formula	space group	functional	result
AlSr3O4F	#140	DFT-r2SCAN	strain ε of the best symmetry-retaining coincidence lattice with Si(001) 14.0 %; area of the smallest cell lattice-matched to silicon (001) to within 2% 237 Å²; epitaxial strain on Si(001) (best simple symmetry-preserving lattice match) 14.0 %; strain ε at the optimal simple lattice match with Si(001) 14.0 %
Be2Co13Mn3Si2	#123	DFT-r2SCAN	strain ε of the best symmetry-retaining coincidence lattice with Si(001) 2.3 %; epitaxial strain on Si(001) (best simple symmetry-preserving lattice match) 2.3 %; strain ε at the optimal simple lattice match with Si(001) 2.3 %
Rh2NiSn	Fm-3m	DFT-r2SCAN	strain ε of the best symmetry-retaining coincidence lattice with Si(001) 11.3 %; area of the smallest cell lattice-matched to silicon (001) to within 2% 74 Å²; epitaxial strain on Si(001) (best simple symmetry-preserving lattice match) 11.3 %; strain ε at the optimal simple lattice match with Si(001) 11.3 %
BeRh3CoMn	#129	DFT-r2SCAN	strain ε of the best symmetry-retaining coincidence lattice with Si(001) 4.3 %; area of the smallest cell lattice-matched to silicon (001) to within 2% 133 Å²; epitaxial strain on Si(001) (best simple symmetry-preserving lattice match) 4.3 %; strain ε at the optimal simple lattice match with Si(001) 4.3 %
AlSrBaF7	#129	DFT-r2SCAN	strain ε of the best symmetry-retaining coincidence lattice with Si(001) 2.9 %; epitaxial strain on Si(001) (best simple symmetry-preserving lattice match) 2.9 %; strain ε at the optimal simple lattice match with Si(001) 2.9 %
Ca4LiSb3O	#140	r²SCAN+rVV10	strain ε of the best symmetry-retaining coincidence lattice with Si(001) 0.6 %; area of the smallest cell lattice-matched to silicon (001) to within 2% 59 Å²; strain ε at the optimal simple lattice match with Si(001) 0.6 %
MnFe6PtN2	I4/mmm	DFT-r2SCAN	strain ε of the best symmetry-retaining coincidence lattice with Si(001) 0.7 %; area of the smallest cell lattice-matched to silicon (001) to within 2% 15 Å²; epitaxial strain on Si(001) (best simple symmetry-preserving lattice match) 0.7 %; strain ε at the optimal simple lattice match with Si(001) 0.7 %
SrRbAs	#129	DFT-r2SCAN	strain ε of the best symmetry-retaining coincidence lattice with Si(001) 0.2 %; area of the smallest cell lattice-matched to silicon (001) to within 2% 30 Å²; strain ε at the optimal simple lattice match with Si(001) 0.2 %
BeAl2O4	Fd-3m	DFT-r2SCAN	strain ε of the best symmetry-retaining coincidence lattice with Si(001) 0.1 %; area of the smallest cell lattice-matched to silicon (001) to within 2% 30 Å²; epitaxial strain on Si(001) (best simple symmetry-preserving lattice match) 0.1 %; strain ε at the optimal simple lattice match with Si(001) 0.1 %
BiCaK	#129	DFT-r2SCAN	strain ε of the best symmetry-retaining coincidence lattice with Si(001) 1.0 %; area of the smallest cell lattice-matched to silicon (001) to within 2% 30 Å²; strain ε at the optimal simple lattice match with Si(001) 1.0 %